Task: estimate the HSE06 (partly with r2SCAN force constants) + Boltzmann transport (3- and 4-phonon and isotope scattering) result for rutile GeO₂ (P4₂/mnm) (300 K, relaxation-time approximation).
Answer: phonon mean free path (below which 10% of the heat is carried) 9.5 nm, phonon mean free path (below which 50% of the heat is carried) 69 nm and phonon mean free path (below which 90% of the heat is carried) 1100 nm